Simulation summary

Crystal  Case  Method  Remark  Result
isolated system of one neutral rhenium atom and one neutral osmium atom  collision: head-on, energy: CM frame, electronic state: lowest found  scalar-relativistic r²SCAN  not checked against measurements; lacks spin-orbit coupling, which matters here  distance of closest approach (at 1 eV) 1.710 Å; distance of closest approach (at 3 eV) 1.667 Å; distance of closest approach (at 10 eV) 1.565 Å; distance of closest approach (at 30 eV) 1.414 Å; distance of closest approach (at 100 eV) 1.202 Å
isolated neutral Lu–Lu atom pair  collision: head-on, energy: CM frame, electronic state: lowest found  scalar-relativistic ωB97M-V  not checked against measurements  distance of closest approach (at 1 eV) 2.304 Å; distance of closest approach (at 3 eV) 2.059 Å; distance of closest approach (at 10 eV) 1.754 Å; distance of closest approach (at 30 eV) 1.477 Å; distance of closest approach (at 100 eV) 1.197 Å; distance of closest approach (at 300 eV) 0.968 Å